Simulation summary

[DFT (PBE)] tungsten aluminum boride MAB phase: calculated energy band gap = 0.0 eV